Simulation summary

Crystal	Symmetry	Case	Theory	Remark	Result
Zn₄ScMg	Pmmm, #47	-	PBEsol+SOC	-	density of states within about 0.2 eV of the Fermi level 0.448 states/eV per atom
PdHfGe	P6₃mc, #186	-	optB86b-vdW	-	density of states within about 0.2 eV of the Fermi level 0.268 states/eV per atom
Mn₃Nb₂Ti	P4/mmm, #123	-0.5% uniaxial strain parallel to [100]	AM05	-	density of states within about 0.2 eV of the Fermi level 0.700 states/eV per atom; spin polarisation near the Fermi level -18.65 %; largest spin moment on one atom 0.238 μB
Cu₅Zn	P4/mmm, #123	-	DFT-HSE06	-	density of states within about 0.2 eV of the Fermi level 0.239 states/eV per atom
CrAu₂O₂	P3̄m1, #164	-	AM05	doubtful	density of states within about 0.2 eV of the Fermi level 0.500 states/eV per atom
VMoTi₂N₄	P3m1, #156	-	DFT-PBEsol	-	density of states within about 0.2 eV of the Fermi level 0.543 states/eV per atom; spin polarisation near the Fermi level -11.94 %; shear modulus (Hill average) 206.6 GPa; Young's modulus (Hill average) 509.4 GPa; elastic constant C11 555.4 GPa; elastic constant C12 179.0 GPa
Sn₆Zr	Fm3̄m, #225	-	MS-PBEl	doubtful: the k-mesh, or the interpolation on it, may be too coarse	density of states within about 0.2 eV of the Fermi level 0.668 states/eV per atom
IrRhCu2	P4mm	-	DFT-r2SCAN	-	density of states within about 0.2 eV of the Fermi level 0.788 states/eV per atom; mean Fermi velocity 3.265 10⁵ m/s; Drude plasma energy (mean over directions) 4.802 eV; Drude plasma energy (in the basal plane) 4.863 eV; Drude plasma energy (along c) 4.678 eV; resistivity times mean free path, ρλ (mean over directions) 9.645 10⁻¹⁶ Ω m²
LuIrCoIn	F-43m	-	OFR2	-	density of states within about 0.2 eV of the Fermi level 0.429 states/eV per atom; mean Fermi velocity 2.919 10⁵ m/s
TiHfC	Pmn2₁, #31	-	HSE03	-	density of states within about 0.2 eV of the Fermi level 0.468 states/eV per atom
Rh₃Lu₂Ge	R3̄m, #166	-	DFT-r2SCAN	-	density of states within about 0.2 eV of the Fermi level 0.536 states/eV per atom; Drude plasma energy (mean over directions) 4.351 eV; Drude plasma energy (in the basal plane) 3.264 eV; Drude plasma energy (along c) 5.958 eV; resistivity times mean free path, ρλ (mean over directions) 13.27 10⁻¹⁶ Ω m²; resistivity times mean free path, ρλ (in the basal plane) 22.32 10⁻¹⁶ Ω m²
SrAg₄As₂	R3̄m, #166	-	MN15-L	-	density of states within about 0.2 eV of the Fermi level 0.103 states/eV per atom
AlFeRuHf	F4̄3m, #216	-	optB86b-vdW	-	density of states within about 0.2 eV of the Fermi level 1.015 states/eV per atom; mean Fermi velocity 2.489 10⁵ m/s; spin polarisation near the Fermi level -55.00 %; largest spin moment on one atom 0.676 μB
orthorhombic PtSi	Pnma, #62	sheared by +4.5% between the [010] and [100] axes	DFT-PBEsol	-	density of states within about 0.2 eV of the Fermi level 0.240 states/eV per atom; energy relative to the unstrained cell 5.677 meV/atom; shear stress 2.626 GPa
ZrTe2	R-3m	-	DFT (LDA)	-	density of states within about 0.2 eV of the Fermi level 0.308 states/eV per atom; mean Fermi velocity 4.555 10⁵ m/s
Zr₂CS MAX phase	-	-	revTPSS	-	density of states within about 0.2 eV of the Fermi level 0.214 states/eV per atom